[r2SCAN+U] tetragonal CrHfTiO6 (space group P42nm): average spin moment per Cr atom including induced moments = 2 μ_B
[r2SCAN+U] cubic Rb2CaVF6 (space group Fm-3m): average spin moment per V atom including induced moments = 3 μ_B
[r2SCAN+U] trigonal K3Mo(PO4)2 (space group P-3m1): average spin moment per Mo atom including induced moments = 3 μ_B
[r2SCAN] orthorhombic AcFeO3 (space group Imma): average spin moment per Fe atom including induced moments = 4.68 μ_B
[r2SCAN+U] rhombohedral Ba2ScWO6 (space group R-3m): average spin moment per W atom including induced moments = 1 μ_B
[r2SCAN] monoclinic NaRhF5 (space group C2/c): average spin moment per Rh atom including induced moments = 1 μ_B
[r2SCAN] tetragonal V5CrMn4 (space group P4/mmm) (remark: may be wrong, to judge by measurements): average spin moment per Cr atom including induced moments = 1.89 μ_B
[r2SCAN+U] YMnF5 (space group C2/c): average spin moment per Mn atom including induced moments = 5 μ_B
[r2SCAN+U] monoclinic Ca2CoPoO6 (space group P21/c): average spin moment per Co atom including induced moments = 3 μ_B
[r2SCAN+U+rVV10] NaCuCo2Cl6 (space group C2/c): average spin moment per Co atom including induced moments = 3 μ_B
[r2SCAN] La2MnRhSi4 (space group Amm2): average spin moment per Mn atom including induced moments = 3.64 μ_B
[r2SCAN] IrF4 (space group Fdd2): average spin moment per Ir atom including induced moments = 1 μ_B
[r2SCAN+U] tetragonal Fr2FeF6 (space group I4/mmm): average spin moment per Fe atom including induced moments = 4 μ_B
[r2SCAN+U] rhombohedral Ca3MgMnO6 (space group R-3c): average spin moment per Mn atom including induced moments = 3 μ_B
[r2SCAN] cubic Mg3Cr2Al18 (space group Fd-3m): average spin moment per Cr atom including induced moments = 1.44 μ_B
[r2SCAN] tetragonal LaMnCuC (space group P4/nmm) (remark: With all its spins parallel, the crystal lies 27 meV per spin above this order in r2SCAN, which is far less than in the model. So its spins don't follow the model, and none of these values can be relied on): average spin moment per Mn atom including induced moments = 2.55 μ_B